Calculated properties

Task: estimate the r2SCAN result for the La-Au compound La3Au5 (space group Fdd2, no. 43).
Answer: first-neighbor distance r(Au–Au) 2.78 angstrom and minimum lanthanum–gold bond distance d_min 3.12 angstrom

Q: What does r2SCAN+U give for MnCr3(PO4)6 (space group P1, no. 1)?
A: The conduction-band effective mass is 5.30 m_0.

Q: What does r2SCAN give for ordered CaIn1.5Ga0.5 (space group P3m1, no. 156)?
A: The mean Ca Bader volume is 15.2 Å3, the mean In Bader volume is 31.7 Å3 and the mean Ga Bader volume is 28.0 Å3.

Q: What does r2SCAN give for the Th-Os-In-Pb compound Th2OsInPb (space group P2_1/m, no. 11)?
A: The unscreened intraband plasma energy is 3.62 eV, the lowest bare plasma energy over all polarisations is 2.55 eV, the energy of the lowest plasmon mode is 13.14 eV, the Q_LSP (−ε′/ε″) at 633 nm is 0.19, the solar absorptivity of the opaque material is 38 % and the luminous transmittance of a 10 nm thick film is 23 %.